First-principles data

Zn3MgSe4 (P-43m), Pd interstitial, alloy with an ordered atomic arrangement; r2SCAN; nearest-neighbour Pd–Zn distance, charge state +1 2.62 Å